formula	space group	theory	result
BaZr2F11	Ibam	DFT (r2SCAN)	partial DOS of Ba 5d states at E_F per eV and Ba atom 0.024; partial DOS of Zr 4d states at E_F per eV and Zr atom 0.006; partial DOS of F 2p states at E_F per eV and F atom 0.95
Mg3Ga12Sn	P4/mmm	DFT (r2SCAN)	partial DOS of Ga 4s states at E_F per eV and Ga atom 0.11; partial DOS of Ga 4p states at E_F per eV and Ga atom 0.28; partial DOS of Sn 5s states at E_F per eV and Sn atom 0.083; partial DOS of Sn 5p states at E_F per eV and Sn atom 0.34
Sr3Ag2Ga4	C2/m	DFT (r2SCAN)	partial DOS of Sr 4d states at E_F per eV and Sr atom 0.41; partial DOS of Ag 4d states at E_F per eV and Ag atom 0.061; partial DOS of Ga 4s states at E_F per eV and Ga atom 0.028; partial DOS of Ga 4p states at E_F per eV and Ga atom 0.60
ordered Ta0.5Nb0.5Zn2	F-43m	DFT (r2SCAN)	partial DOS of Ta 5d states at E_F per eV and Ta atom 0.68; partial DOS of Nb 4d states at E_F per eV and Nb atom 0.88; partial DOS of Zn 3d states at E_F per eV and Zn atom 0.015
Ti3V2Al3	Immm	DFT (r2SCAN)	partial DOS of Ti 3d states at E_F per eV and Ti atom 0.81; partial DOS of V 3d states at E_F per eV and V atom 0.89; partial DOS of Al 3p states at E_F per eV and Al atom 0.13
Ca2Au5Ga4	Fmmm	DFT (r2SCAN)	partial DOS of Ca 3d states at E_F per eV and Ca atom 0.36; partial DOS of Au 5d states at E_F per eV and Au atom 0.086; partial DOS of Ga 4s states at E_F per eV and Ga atom 0.065; partial DOS of Ga 4p states at E_F per eV and Ga atom 0.40
Hf6ZrTi2	P6/mmm	DFT (r2SCAN)	partial DOS of Hf 5d states at E_F per eV and Hf atom 0.56; partial DOS of Zr 4d states at E_F per eV and Zr atom 0.61; partial DOS of Ti 3d states at E_F per eV and Ti atom 0.72
BiCu6S6	Cm	DFT (r2SCAN)	partial DOS of Bi 6s states at E_F per eV and Bi atom 0.16; partial DOS of Bi 6p states at E_F per eV and Bi atom 0.051; partial DOS of Cu 3d states at E_F per eV and Cu atom 0.50; partial DOS of S 3p states at E_F per eV and S atom 0.68
MgRuGe4	I4/mcm	DFT (r2SCAN)	partial DOS of Ru 4d states at E_F per eV and Ru atom 0.20; partial DOS of Ge 4s states at E_F per eV and Ge atom 0.039; partial DOS of Ge 4p states at E_F per eV and Ge atom 0.098
BaCaAgZn	Amm2	DFT (r2SCAN)	partial DOS of Ba 5d states at E_F per eV and Ba atom 1.14; partial DOS of Ca 3d states at E_F per eV and Ca atom 0.48; partial DOS of Ag 4d states at E_F per eV and Ag atom 0.029; partial DOS of Zn 3d states at E_F per eV and Zn atom 0.006
W5As4	I4/m	DFT (r2SCAN)	partial DOS of W 5d states at E_F per eV and W atom 0.50; partial DOS of As 4s states at E_F per eV and As atom 0.010; partial DOS of As 4p states at E_F per eV and As atom 0.089
Nb5W4Al	P4/mmm	DFT (r2SCAN)	partial DOS of Nb 4d states at E_F per eV and Nb atom 0.35; partial DOS of W 5d states at E_F per eV and W atom 0.41; partial DOS of Al 3p states at E_F per eV and Al atom 0.14